DFT results

a θ-aluminum oxide(100) slab [C2/m] (5.8 Å film) was studied in HSE06@PBE, where its electron affinity (EA) equals 2.16 eV. In experiments on Al2O3 (amorphous), the electron affinity is 3 eV.

Within MACE-MPA-0 (machine-learned potential), Pd [Fm-3m] is found to have an arithmetic mean of the Voigt and Reuss shear moduli of 46.28 GPa, a VRH Young's modulus of 125.1 GPa, an elastic stiffness constant C11 of 170.7 GPa, an elastic stiffness constant C12 of 125.5 GPa, an elastic stiffness constant C44 of 74.47 GPa and a maximum phonon frequency at Γ (simulation cell) of 194.3 cm^-1. In the lab, it shows a shear modulus of 43 GPa (polycrystal), a Young's modulus of 121 GPa (isotropic mean value), a C11 of 234 GPa, a C12 of 173 GPa (fcc) and a C44 of 71.7 GPa (fcc, 298 K).

Within DFT-PBE, the neutral W vacancy (V_{W}) (14-fold site) in tetragonal NbW2Mo2 [I4mm] (25-atom cell, from the pure elements) is found to have a defect formation energy of 3.43 eV.

monoclinic In4GaAlP6 [Pm] was studied in PET-OMat-S (machine-learned potential), where its volume equals 24.4 Å3/atom.

rhombohedral InAlPAs [R3m] was studied in HSE06@PBE, where its computed minimum direct band gap equals 1.524 eV.

Within DFT-PBE, GaAlSe3 [Cc] is found to have a length of lattice vector a of 11.94 angstrom, a cell parameter along the b axis of 6.835 angstrom, a unit-cell parameter c of 7.467 angstrom, a mass per unit volume of 4.233 g/cm^3, a mean nearest-neighbour distance of 2.396 angstrom and a lattice angle β of the conventional cell of 120.8 °.

Within MACE-MPA-0 (machine-learned potential), KCrAs2S7 [C2] is found to have a volume of 26.4 Å3/atom.

a zinc-blende niobium nitride(110) slab [F-43m] (10.1 Å film) was studied in DFT-r2SCAN, where its D(E) averaged from about 0.2 eV below to about 0.2 eV above E_F equals 0.532 states/eV per atom.

Within DFT-PBE, a monoclinic Ga2Al2SiO8(001) slab [C2/m] (15.0 Å film) is found to have a VBM depth below vacuum of 6.63 eV.

an orthorhombic Al3As2Sb(010) slab [Imm2] (12.4 Å film) was studied in HSEsol, where its computed bandgap energy equals 1.11 eV.

Within DFT-PBE, an α′-gallium(III) sulfide(010) slab [Cc] (13.1 Å film) is found to have a specific surface energy of 0.41 J m-2.

The (11-20) surface of Cd2SeTe [R3m] (8.9 Å film) was studied in DFT-PBE, where its electron affinity (EA) equals 4.07 eV.

Within PET-MAD-S 1.6 (machine-learned potential), trigonal CdZn2SeTe2 [P3m1] is found to have a ΔH_f of -0.63 eV per atom.

Within PET-MAD-S 1.6 (machine-learned potential), Hf2Ti2CN3 [R-3m] is found to have a lowest optical-branch frequency at the BZ center (negative for an imaginary mode) of 92.42 cm^-1.

Within PET-OMAD-S (machine-learned potential), a neutral Cd-on-Zn antisite in Cd2MgZnS3Te [Pm] (32-atom cell, from the pure elements) is found to have a defect formation energy of 0.39 eV.

Within DFT-PBEsol, orthorhombic AlGa2P2As [Imm2] is found to have a computed bandgap energy of 1.38 eV.